one Ne atom on free-standing pristine hexagonal bilayer SiO2, at the transition state for passing through / r2SCAN+rVV10 / distance along the surface normal from the sheet mid-plane 2.10 Å / net atomic charge of Ne from Bader analysis -0.03 e / shortest distance between the guest Ne and the O atoms of the sheet 2.65 Å / shortest distance between the guest Ne and the Si atoms of the sheet 3.08 Å / pore expansion (mean in-plane displacement of the nearest atoms away from the guest) 0.02 Å / maximum displacement magnitude u_max among sheet atoms 0.04 Å
ligand redistribution NbF₅(g) + SiH₂I₂(g) → NbF₄I(g) + SiH₂FI(g) / r2SCAN-D4//ωB97X-D3(BJ) (remark: not checked against measurements) / reaction enthalpy ΔHr (298 K) -13.4 kJ/mol
amorphous 1:1:4 indium-gallium-zinc oxide, O atom (bonded to 2 Ga and 2 Zn at 1.87 to 2.08 Å), melt-quench model no. 2, without defects / r2SCAN with semicore states (remark: such values missed their lab check; a learned potential made the glass) / electric quadrupole coupling constant C_Q of the O-17 nucleus -2.34 MHz
aqueous conversion of [NbO(O2)(OH)2(H2O)2]⁻ (distorted pentagonal bipyramidal, singlet, ligand bound by 2 O) to [NbO(O2)(OH)2]⁻ (trigonal bipyramidal, singlet, ligand bound by 2 O), balanced by liquid water; ligand, in any protonation state: peroxide / r2SCAN-D4/SMD//B3LYP-D4 with no outer waters (remark: not checked against measurements) / standard Gibbs energy change (ΔG°, 25 °C) -12.2 kJ/mol
amorphous 3:1:1 indium-gallium-zinc oxide, O atom (bonded to 4 Zn; 2.81 Å from the defect) at an O vacancy holding two H (charge 0; as two H on metals; the missing O was bonded to 1 In and 3 Zn; nearest metals Zn at 1.9 Å, Zn at 2.1 Å, In at 2.1 Å, Zn at 2.8 Å and Zn at 3.3 Å) / LAK on r2SCAN geometries (remark: such values missed their lab check; a learned potential made the glass) / electric quadrupole coupling constant C_Q of the O-17 nucleus 0.55 MHz
an isolated pair of neutral B and Sn atoms, lowest electronic state found, head-on collision, by centre-of-mass energy / scalar-relativistic Hartree-Fock (remark: not checked against measurements) / minimum internuclear distance at a collision energy of 1000 eV 0.3996 Å / minimum internuclear distance at a collision energy of 3000 eV 0.2529 Å
low quartz (SiO₂), O-site N, lowest-energy structure taken separately for each charge / HSE (remark: not checked against measurements) / formation energy relative to the unstrained crystal at -1.5% hydrostatic volume strain, charge -1, Fermi energy at the valence band edge 14 meV / formation energy relative to the unstrained crystal at +1.5% hydrostatic volume strain, charge -1, Fermi energy at the valence band edge -18 meV / ΔE_form (-2% biaxial strain, (001) plane, q = -1, EF at VBM) 47 meV / ΔE_form (+2% biaxial strain, (001) plane, q = -1, EF at VBM) -64 meV / ΔE_form (-1% strain, uniaxial stress ∥ [100], q = -1, EF at VBM, most stable orientation) 6 meV / ΔE_form (+1% strain, uniaxial stress ∥ [100], q = -1, EF at VBM, most stable orientation) -32 meV
layered Ruddlesden-Popper perovskite Ba₂ZrO₄, (001) film coherently strained by 0% in plane, P42/ncm, undistorted RP cell frame with a ≤ b / DFT-LDA (remark: not checked against measurements; functionals give different space groups) / length of lattice vector a 4.141 Å / b-axis lattice constant 4.141 Å / unit cell parameter c 13.208 Å / formula unit volume Vfu 113.25 Å³ / average M–X–M angle between connected octahedra 177.3 deg